Computed values

Task: estimate the r2SCAN+rVV10 result for Rb3YPu2S6 (rubidium yttrium plutonium sulfide) (C2/m, No. 12).
Answer: ΔHf -2.03 eV per atom

Task: estimate the DFT-r2SCAN result for Ba2PtSi3 (Pmm2).
Answer: ΔHf -0.73 eV per atom

Q: What does DFT-r2SCAN give for Sr6Ag2Al (Fmmm)?
A: The ΔHf is -0.15 eV per atom.

Measurements on SeO2 (P42/mbc) find a formation enthalpy of -0.77767 eV/atom (298 K).
Q: What does r2SCAN+rVV10 give for selenium(IV) oxide (Cc, No. 9)?
A: The ΔHf is -0.69 eV per atom.